Task: estimate the optB88-vdW result for Sn7Ge6Pb2Si [Pm, monoclinic] (remark: doubtful: it includes the strain energy of another functional's geometry).
Answer: formation energy referenced to the Pm phases of Sn7Ge6Si3 and Sn7Ge6Pb3 12.15 meV/atom